With DFT-HSE06, we obtain for NiInGaO4 (Imma, orthorhombic) a calculated minimum direct band gap of 2.87 eV.
Calculations on NiPt(NH3)4(C2O4)2·4H2O (I222, orthorhombic) with r²SCAN+U+rVV10 yield a calculated minimum direct band gap of 3.46 eV and a calculated band gap with SOC of 3.11 eV.
With DFT-HSE06, we obtain for CsNdP4O12 (P21) (remark: 4f levels left out) a calculated minimum direct band gap of 7.21 eV.
With DFT-HSE06, we obtain for Rb2K2ZnAs2 (R-3m) a calculated minimum direct band gap of 1.51 eV and a calculated band gap with SOC of 1.37 eV.
Calculations on Cs2CrCl2F4 (I4/mmm) with DFT-HSE06 yield a calculated minimum direct band gap of 2.45 eV.
With DFT-HSE06, we obtain for LiBaHoS3 (Cmcm) (remark: 4f levels left out) a calculated minimum direct band gap of 2.90 eV.
Calculations on Ra2AmNbO6 (Fm-3m, cubic) with DFT-HSE06 yield a calculated minimum direct band gap of 2.57 eV.
With DFT-HSE06, we obtain for CsLuMo2O8 (P-3m1, trigonal) a calculated minimum direct band gap of 5.58 eV, a calculated band gap with SOC of 5.55 eV and a calculated smallest direct gap including spin–orbit coupling (SOC) of 5.55 eV.